Computed values

* PbZrO3 (P4mm), on the lattice of PbTiO3: DFT (PBEsol) (remark: without LO-TO splitting) highest Γ-point phonon frequency 728 cm-1